First-principles data

HISS gives the C interstitial near the SiO2/4H-SiC(11-20) interface (0.7 Å into the amorphous SiO2 from interface 2, bonded to 1 C + 1 O at charge +2, bonded to 1 C + 1 O + 1 Si at charge -2) (remark: one site in one model; the same calculation in HSE06 missed its lab check) an Et − Ev (+2/0), 4H-SiC of 1.28 eV and an Et − Ev (0/-1), 4H-SiC of 3.41 eV.